First-principles data

Q: What does HSE06 give for Pt on Zr's site in monoclinic ZrO2 (P21/c) (charge +1, spin 1/2, about C1 symmetry, nucleus: Pt with 6 O at 1.93 to 2.10 Å, part of the defect, 1.93 Å from the atom with the most spin) (remark: transition-metal guests' couplings missed their lab check; much of the isotropic part may be the PAW potential's error; the orbital term is left out, and may be large)?
A: The A$_{iso}$(¹⁹⁵Pt) is -544 MHz.

Task: estimate the r²SCAN on HSE06 geometries result for Pt on the Mg site in rock-salt MgO (charge -1, spin 1/2, about D4h symmetry, nucleus: Pt with 6 O at 2.24 to 2.45 Å, part of the defect and with the most spin) (remark: transition-metal guests' couplings missed their lab check; much of the isotropic part may be the PAW potential's error; the orbital term is left out, and may be large; in a test radical the isotropic part was over 25% off the all-electron value).
Answer: A$_{iso}$(¹⁹⁵Pt) -2845 MHz